Calculated properties

DFT (r2SCAN) gives TaNbAsP [Imm2] (-0.8% uniaxial strain along [010]) a volume per atom of 17 Å^3/atom.